the TeClF5 (2-11) surface (P1) was studied in r²SCAN+rVV10, where its surface energy equals 0.14 J/m2.